bare TiN(100) surface versus an amorphous Al2O3 surface with 7.2 OH per nm², initial uptake of bis(cyclopentadienyl)dihydridomolybdenum after the inhibitor bis(dimethylamino)dimethylsilane (100 Pa; a layer with a one-molecule gap in each cell wherever it stays), precursor supplied at 10 Pa
functional: transition-state theory on r²SCAN+rVV10 (no better than guessing on published processes)
remark: this method missed its lab check on sticking probabilities; first steps on ideal surfaces, not a film's selectivity; one patch of a glass that a learned potential made; the slab has a lower form; this approach missed its lab check on selectivity; uptake on TiN(100) may be too high
log₁₀ of the uptake-rate ratio of TiN(100) to Al2O3 at 150 °C: 15.8